Calculated properties

## reaction AlH2(N(CH3)2)* → AlH(N(CH3)2)* + H* on Al-terminated θ-CuAl2(001)
rev-vdW-DF2 results
dTS(Al-H), breaking bond: 2.69 Å
TS imaginary mode frequency with a frozen slab (absolute value): 584 cm⁻¹
Q_ads^TS (Bader, net): -1.33 e
zero-point energy contribution to the forward activation barrier: -0.06 eV